Computed values

HSE06 ΔSCF on r2SCAN+rVV10 geometries run on clean α-Al2O3(0001), C atom (bonded to 3 H and C; C-C 1.48 Å) of intact adsorbed acetylacetone (enol), surface coverage 0.73 nm⁻² (remark: not checked against measurements; at best metastable, as a reacted form is lower) finished: core-level C 1s binding-energy shift (relative to C bonded to 3 H and C in gaseous Hacac, 1.50 Å from its heavy neighbour) = -0.20 eV
LAK on r2SCAN geometries run on InGaZnO4 in the amorphous state, In atom (bonded to 5 O; 3.88 Å from the defect) at interstitial H (charge -1; as H on metal; nearest metals Ga at 1.6 Å, Zn at 1.8 Å, Ga at 2.9 Å, In at 3.0 Å and Ga at 3.2 Å) (remark: such values missed their lab check, which had only other elements; a learned potential made the glass; usually not the lowest form at this charge) finished: quadrupole coupling C_Q of ¹¹⁵In = 264 MHz